Computed values

compound; space group; case; theory; remark; diffusion barrier of oxygen vacancies along the easiest route [eV]
orthorhombic calcium titanium trioxide; Pnma; -; r2SCAN (on a learned potential's structures, which DFT didn't relax again where its forces were small, with any size correction from that potential's own relaxations); here with no correction for the supercell's size; 0.39
Ca2MoO4; Pbca; -; r2SCAN+U+rVV10 (on a learned potential's structures, which DFT didn't relax again where its forces were small, with any size correction from that potential's own relaxations); here with no correction for the supercell's size; 0.70
Pb2SnO4; P42/mbc; -; r2SCAN (on a learned potential's structures, which DFT didn't relax again where its forces were small, with any size correction from that potential's own relaxations); -; 0.61
Ca2Ge3O8; C2/m; -; r2SCAN (on a learned potential's structures, which DFT didn't relax again where its forces were small, with any size correction from that potential's own relaxations); -; 0.49
M-gadolinium orthotantalate; -; -; r2SCAN (on a learned potential's structures, which DFT didn't relax again where its forces were small, with any size correction from that potential's own relaxations); here with no correction for the supercell's size; 0.64
IrMnO4; Cmmm; ion: O, by: vacancy, directions: 1; r2SCAN (on a learned potential's structures, which DFT didn't relax again where its forces were small, with any size correction from that potential's own relaxations); here with no correction for the supercell's size; 1.94